First-principles data

Q: What does rev-vdW-DF2 give for the band of the rock of CH3 bonded to Hf (the higher in wavenumber of 2 such; one mode per cell) at the reacting site after the step O-H* + Hf(MeCp)2Me(OMe) → O-Hf(MeCp)2Me* + MeOH on (101) surface of α-cristobalite SiO2 with 4.9 Q³ silanols/nm² (1.6 nm² supercell) (remark: such values missed their lab check in r2SCAN+rVV10; the product may have lower forms)?
A: The harmonic frequency is 741 cm⁻¹.